First-principles data

## fluorinated bixbyite Y2O3(111), with 3.1 F per nm², reaction Y(acac)2* + F* + Sn(acac)2(g) → Y(acac)3* + SnF(acac)(g) at a top Y atom (originally bonded to 3 O and 3 F), 1.94 nm² cell
HSE06-D3(BJ)//r2SCAN+rVV10 results
remark: not checked against measurements; a state may be metastable
reaction energy of the ligand's uptake: 0.28 eV